compound & method & remark & log10(kd/s⁻¹) for desorption at 200 °C & log10(kd/s⁻¹) for desorption at 300 °C & log10(kd/s⁻¹) for desorption at 400 °C \\
\hline
CH3F* on Al/Ru-terminated RuAl(110) & detailed balance with unit sticking on r2SCAN+rVV10//rev-vdW-DF2 & the same calculation in rev-vdW-DF2 missed its lab check on binding energies; the slab's lower magnetic state isn't used & 10.9 & 11.5 & 11.8 \\